Simulation summary

Na$_{2}$CuHgF$_{8}$ (space group P$\bar{1}$); r²SCAN; magnetisation: 0.073 T
BaCdBiF (space group P4/nmm); HSE; computed band gap: 0.75 eV
YRu$_{3}$B$_{2}$ (space group P6/mmm); r²SCAN; field gradient Vzz (Y): 11.0 ×10²¹ V/m²; field gradient's asymmetry (Y): 0.00; field gradient Vzz (Ru): -6.52 ×10²¹ V/m²; field gradient's asymmetry (Ru): 0.82; quadrupole coupling size (Ru): 72.5 MHz; highest NQR line (Ru): 19.7 MHz
TiNbPt$_{2}$ (space group P4/mmm); r²SCAN; absorption of a small sphere in water (400 to 700 nm): 13 μm²/μm³; absorption of a small sphere in water (700 to 1350 nm): 4.0 μm²/μm³